First-principles data

A chemically disordered alloy of Ag0.367Cu0.633GaO2 (R-3m) was studied in r2SCAN meta-GGA, where its mixing energy per atom (ΔE_mix) equals 12.6 meV per atom, its enthalpic interaction parameter equals 0.216 eV per shared site, its ρ_calc equals 6.68 g/cc and its departure of the cell volume from Vegard's law (positive if larger) equals -0.1 %.
Within r2SCAN+rVV10, a random alloy of Cd0.25Zn0.75GeAs2 (I-42d) is found to have a mixing energy per atom (ΔE_mix) of 6.4 meV per atom, an enthalpic interaction parameter of 0.136 eV per shared site, a ρ_calc of 5.43 g/cc and a departure of the cell volume from Vegard's law (positive if larger) of 0.0 %.
Within r2SCAN meta-GGA, a chemically disordered alloy of LaLu0.25Sc0.75O3 (Pnma) is found to have a mixing energy per atom (ΔE_mix) of 5.7 meV per atom, an enthalpic interaction parameter of 0.151 eV per shared site, a ρ_calc of 6.43 g/cc and a departure of the cell volume from Vegard's law (positive if larger) of 0.1 %.
A chemically disordered alloy of V1.5Ti1.5O5 (C2/c) was studied in r2SCAN+U, where its mixing energy per atom (ΔE_mix) equals -47.3 meV per atom, its enthalpic interaction parameter equals -0.505 eV per shared site, its net spin moment ms equals 0.44 μB per atom, its ρ_calc equals 4.47 g/cc and its departure of the cell volume from Vegard's law (positive if larger) equals 0.0 %.
Within r2SCAN+U, a chemically disordered alloy of NiW0.875Mo0.125O4 (P2/c) is found to have a mixing energy per atom (ΔE_mix) of -0.1 meV per atom, an enthalpic interaction parameter of -0.004 eV per shared site, a net spin moment ms of 0.00 μB per atom, a ρ_calc of 7.64 g/cc and a departure of the cell volume from Vegard's law (positive if larger) of -0.1 %.
Within r2SCAN+rVV10, a random alloy of B0.967V0.033N (P63/mmc) (remark: The cell didn't keep the structure that is given, since its atoms moved up to 1.1 Å from their sites, so its values are those of a distorted form) is found to have a mixing energy per atom (ΔE_mix) of 60.6 meV per atom, an enthalpic interaction parameter of 3.762 eV per shared site, a net spin moment ms of 0.03 μB per atom, a ρ_calc of 2.40 g/cc and a departure of the cell volume from Vegard's law (positive if larger) of 1.3 %.
Within r2SCAN+rVV10, a chemically disordered alloy of In0.636Sb0.364P (F-43m) (remark: The cell didn't keep the structure that is given, since its atoms moved up to 1.6 Å from their sites, so its values are those of a distorted form) is found to have a mixing energy per atom (ΔE_mix) of -5.2 meV per atom, an enthalpic interaction parameter of -0.045 eV per shared site, a ρ_calc of 4.79 g/cc and a departure of the cell volume from Vegard's law (positive if larger) of -5.4 %.
A chemically disordered alloy of Sr3VMnO7 (I4/mmm) was studied in r2SCAN+U, where its mixing energy per atom (ΔE_mix) equals -13.3 meV per atom, its enthalpic interaction parameter equals -0.320 eV per shared site, its ρ_calc equals 5.23 g/cc and its departure of the cell volume from Vegard's law (positive if larger) equals 3.2 %.
Within r2SCAN meta-GGA, a chemically disordered alloy of Ba0.75Ca0.25MoO4 (I4_1/a) is found to have a mixing energy per atom (ΔE_mix) of 16.9 meV per atom, an enthalpic interaction parameter of 0.542 eV per shared site, a ρ_calc of 4.79 g/cc and a departure of the cell volume from Vegard's law (positive if larger) of 0.2 %.
Within r2SCAN meta-GGA, a chemically disordered alloy of Nb0.75Mn0.25Rh (P4/mmm) is found to have a mixing energy per atom (ΔE_mix) of 2.1 meV per atom, an enthalpic interaction parameter of 0.022 eV per shared site, a ρ_calc of 10.11 g/cc and a departure of the cell volume from Vegard's law (positive if larger) of 0.1 %.
A chemically disordered alloy of Ga0.733Ru0.267P (F-43m) was studied in r2SCAN meta-GGA, where its mixing energy per atom (ΔE_mix) equals 123.3 meV per atom, its enthalpic interaction parameter equals 1.261 eV per shared site, its net spin moment ms equals 0.00 μB per atom, its ρ_calc equals 4.62 g/cc and its departure of the cell volume from Vegard's law (positive if larger) equals 0.6 %.
A chemically disordered alloy of Nb2Al0.5In0.5C (P6_3/mmc) was studied in r2SCAN meta-GGA, where its mixing energy per atom (ΔE_mix) equals 11.2 meV per atom, its enthalpic interaction parameter equals 0.179 eV per shared site, its ρ_calc equals 7.34 g/cc and its departure of the cell volume from Vegard's law (positive if larger) equals 0.2 %.
A random alloy of Cu0.467Pd0.533RhO2 (R-3m) was studied in r2SCAN meta-GGA, where its mixing energy per atom (ΔE_mix) equals 18.5 meV per atom, its enthalpic interaction parameter equals 0.297 eV per shared site, its ρ_calc equals 7.72 g/cc and its departure of the cell volume from Vegard's law (positive if larger) equals 0.2 %.
Within r2SCAN+rVV10, a chemically disordered alloy of Cd0.114Mg0.886Te (F-43m) is found to have a mixing energy per atom (ΔE_mix) of 0.8 meV per atom, an enthalpic interaction parameter of 0.016 eV per shared site, a ρ_calc of 4.01 g/cc and a departure of the cell volume from Vegard's law (positive if larger) of -0.1 %.
Within r2SCAN meta-GGA, a chemically disordered alloy of Ti0.5Hf0.5Si2 (Cmcm) is found to have a mixing energy per atom (ΔE_mix) of 18.1 meV per atom, an enthalpic interaction parameter of 0.217 eV per shared site, a ρ_calc of 6.15 g/cc and a departure of the cell volume from Vegard's law (positive if larger) of 0.6 %.
A chemically disordered alloy of Cd0.938Ti0.062S (P6_3mc) was studied in r2SCAN+rVV10, where its mixing energy per atom (ΔE_mix) equals 21.0 meV per atom, its enthalpic interaction parameter equals 0.716 eV per shared site, its net spin moment ms equals 0.06 μB per atom, its ρ_calc equals 4.68 g/cc and its departure of the cell volume from Vegard's law (positive if larger) equals 1.4 %.